Calculated properties

At the linear response in r2SCAN level, Cu₈Si in I4/mmm shows an electron-phonon coupling λ of 0.24.
According to linear response in r2SCAN, LaRh₃P in P4mm (spin-orbit: if heavy) has an electron-phonon coupling λ of 0.43.
According to linear response in r2SCAN, In₃GeO₆ in R3̄ has an electron-phonon coupling λ of 0.32.
According to linear response in r2SCAN, Y3InN2 in P63/mmc has an electron-phonon coupling λ of 0.55.
At the linear response in r2SCAN level, Ti₃ZnO in Cmcm shows an electron-phonon coupling λ of 0.41.
According to linear response in r2SCAN, Ca3PdSi3 in Cmcm has an electron-phonon coupling λ of 0.43.
According to linear response in r2SCAN, Rh₂Zn₃ in I4/mmm (spin-orbit: if heavy) has an electron-phonon coupling λ of 0.237.
According to linear response in r2SCAN, PrMo2Si2C in P4/mmm has an electron-phonon coupling λ of 0.76.